Computed values

| Formula | Space group | System | Theory | Remark | Result |
|---|---|---|---|---|---|
| MgZn5O6 | C2/m | (100)-oriented surface, 6.4 Å slab | hybrid DFT (HSE06) | - | computed energy band gap 2.53 eV |
| Sn4GeTe5 | R-3m | (11-20) surface, 8.8 Å film | hybrid DFT (HSE06) | doubtful | computed minimum direct energy gap 0.913 eV |
| Mg3Y3IrPt2 | P31m | neutral v_Mg, 27-atom supercell, referenced to the pure elements | SevenNet-l3i5 (machine-learned potential) | - | E_form 1.33 eV |
| LiAg3Ru2O6 | C2/m | (010)-oriented surface, 4.4 Å slab | DFT (r2SCAN) | - | mean NN distance 1.920 Å; z_max − z_min of the slab's atomic positions 4.746 Å; minimum interatomic distance 1.734 Å |